Hf$_{2}$TiSi$_{2}$ (P4/mbm), neutral Ti vacancy, 30-atom cell, from the pure elements | rev-vdW-DF2 (remark: doubtful: it includes the strain energy of another functional's geometry) | energy of formation 3.19 eV
MgCdHgTe$_{3}$ (P$\bar{4}$m2), neutral Mg-on-Hg antisite defect (site 2 of 2), 24-atom cell, from the pure elements | r2SCAN | energy of formation -1.72 eV
Rh$_{3}$PtTe$_{8}$ (C2/m), neutral interstitial B, 36-atom cell, from the pure elements | rev-vdW-DF2 (remark: doubtful: it includes the strain energy of another functional's geometry) | energy of formation 1.71 eV
CsNaSe (P4/nmm), neutral Se interstitial, 24-atom cell, from the pure elements | r2SCAN | energy of formation 0.57 eV
Ba$_{2}$ZrS$_{2}$Te$_{2}$ (I4/mmm), neutral interstitial He, 35-atom cell, from the pure elements | MS1 (remark: doubtful: it includes the strain energy of another functional's geometry) | energy of formation 0.58 eV
Ga$_{3}$AlPAs$_{3}$ (P3m1), neutral Ga-on-P antisite defect, 32-atom cell, from the pure elements | r2SCAN (remark: doubtful) | energy of formation 2.30 eV
Zr10Ga6N (P-31m), neutral N-on-Ga antisite, 34-atom cell, from the pure elements | PET-OMAD-S (machine-learned potential) | energy of formation -0.47 eV
La8Ga2Si (P-1), neutral La vacancy (next to 1 Ga, 3 La and 2 Si), 33-atom cell, from the pure elements | r2SCAN | energy of formation 0.59 eV
NiO$_{2}$F (C222$_{1}$), neutral O interstitial, 32-atom cell, from the pure elements | r2SCAN+rVV10 (remark: doubtful: it includes the strain energy of another functional's geometry) | energy of formation -1.08 eV
Sr2PdZn (R3m), neutral Pd-on-Zn antisite, 28-atom cell, from the pure elements | vdW-DF2 (remark: doubtful: it includes the strain energy of another functional's geometry) | energy of formation -0.34 eV
In$_{8}$P$_{3}$AsSb$_{4}$ (Pm), neutral In vacancy (site 3 of 8), 32-atom cell, from the pure elements | PBEsol | energy of formation 2.54 eV
Zr$_{2}$NbPt$_{9}$ (P4/mmm), neutral interstitial C, 24-atom cell, from the pure elements | r2SCAN | energy of formation 2.40 eV
InGa$_{3}$PAs$_{3}$ (Pmm2), neutral Ga vacancy (next to 4 As), 32-atom cell, from the pure elements | SevenNet-0 (machine-learned potential) | energy of formation 1.98 eV
Ba$_{3}$Pt$_{7}$B$_{2}$ (C2/m), neutral Pt vacancy (13-fold site), 36-atom cell, from the pure elements | PBEsol | energy of formation 2.05 eV
MgCd$_{2}$Te$_{3}$ (P3m1), neutral interstitial Li, 36-atom cell, from the pure elements | PBEsol | energy of formation 0.16 eV
Pt$_{9}$In$_{2}$Bi (P4/mmm), neutral Bi-on-In antisite defect, 24-atom cell, from the pure elements | mBEEF (remark: doubtful: it includes the strain energy of another functional's geometry) | energy of formation 1.75 eV
Lu4PtCd (F-43m), neutral Pt vacancy, 24-atom cell, from the pure elements | WC (remark: doubtful: it includes the strain energy of another functional's geometry) | energy of formation 3.57 eV
Nb$_{6}$WRh (Pm$\bar{3}$), neutral Rh-on-Nb antisite defect, 32-atom cell, from the pure elements | r2SCAN | energy of formation -0.49 eV
Sr2Pd5P2 (P4/mmm), neutral Sr vacancy (12-fold site), 36-atom cell, from the pure elements | r2SCAN | energy of formation 3.21 eV
MgCd$_{4}$Se$_{2}$Te$_{3}$ (Cm), neutral Cd vacancy (next to 3 Se and 1 Te), 30-atom cell, from the pure elements | HSE06 (remark: doubtful: it includes the strain energy of another functional's geometry) | energy of formation 4.16 eV
FeNi$_{7}$ (P4/mmm), neutral Fe-on-Ni antisite defect (site 3 of 3), 32-atom cell, Ni-rich | SevenNet-0 (machine-learned potential) | energy of formation 0.02 eV
body-centered cubic Sr, neutral monovacancy, 32-atom cell, from the pure elements | r2SCAN | energy of formation 0.92 eV
Pt3PdTe8 (C2/m), neutral Pd-on-Te antisite (site 3 of 3), 36-atom cell, from the pure elements | r2SCAN (remark: doubtful: the cell, or its vacuum, may be too small for this result) | energy of formation 0.80 eV
α-KLuW$_{2}$O$_{8}$, neutral Lu interstitial, 48-atom cell, from the pure elements | optB88-vdW (remark: doubtful: it includes the strain energy of another functional's geometry) | energy of formation 0.49 eV
Sn6Ge7Si3 (Pm), neutral Ge-on-Sn antisite (site 3 of 6), 32-atom cell, from the pure elements | MACE-MPA-0 (machine-learned potential) | energy of formation -0.17 eV
TiSnPt$_{2}$S$_{8}$ (P2/m), neutral S-on-Pt antisite defect (site 2 of 2), 24-atom cell, from the pure elements | r2SCAN+rVV10 | energy of formation 2.74 eV
HfZrV$_{4}$ (F$\bar{4}$3m), neutral Hf-on-vanadium antisite defect, 24-atom cell, from the pure elements | PET-OMat-S (machine-learned potential) | energy of formation 0.69 eV
W7MoN8 (P2), neutral W vacancy (site 3 of 4), 32-atom cell, from the pure elements | HSE06 (remark: doubtful: it includes the strain energy of another functional's geometry) | energy of formation -2.85 eV
Ti$_{4}$Rh$_{3}$ (R$\bar{3}$), neutral Ti vacancy (next to 8 Ti), 28-atom cell, Rh-rich | HSE06 (remark: doubtful: it includes the strain energy of another functional's geometry) | energy of formation -0.34 eV
AuCu$_{3}$Zn$_{4}$ (P4/mmm), neutral Cu-on-Au antisite defect, 32-atom cell, from the pure elements | HSE06 (remark: doubtful: it includes the strain energy of another functional's geometry) | energy of formation 0.24 eV
YAuSi (Pnma), neutral interstitial H, 24-atom cell, from the pure elements | SevenNet-l3i5 (machine-learned potential) (remark: doubtful: it relaxed to a cell whose proportions differ from the given one's by over 8%) | energy of formation -0.07 eV
Sb$_{3}$Te$_{2}$ (R$\bar{3}$m), neutral Sb-on-Te antisite defect, 65-atom cell, Te-rich | SOGGA (remark: doubtful: it includes the strain energy of another functional's geometry) | energy of formation 0.65 eV